DFT results

optB88-vdW run on LaZn (Imma) finished: computed band gap = 0.0 eV [observed: LaZn (B2, Pm-3m): band gap = 0 eV (a metal, no gap)]
r2SCAN+SOC run on YZnBC (P4/nmm) finished: E_form = -0.4 eV atom⁻¹